DFT results

| crystal | symmetry | system | theory | remark | highest Γ-point phonon frequency [cm-1] |
|---|---|---|---|---|---|
| rhombohedral CdHg$_{2}$Cu$_{2}$Te$_{5}$ | R3m | - | r²SCAN | without LO-TO splitting | 165 |
| monoclinic ordered ZnS$_{0.25}$Se$_{0.75}$ | Cm | -1.5% biaxial strain in (001), no Poisson relaxation | r²SCAN | without LO-TO splitting | 316 |